Computed values

At the PBE+U level, Cu2NiO2F in P-3m1 shows a formation energy of -1.0 eV atom⁻¹.

When SiC (cubic, F-43m) is measured, the smallest direct gap is 6.0 eV (300 K). At the LDA level, 4H-SiC in P6_3mc shows a computed smallest valence-to-conduction band gap at the same k-point of 3.320 eV.